Calculated properties

Calculations on C9H3F2NO2S [C2/c] with r2SCAN+D4 yield a cell volume per atom of 11.6 Å³ per atom.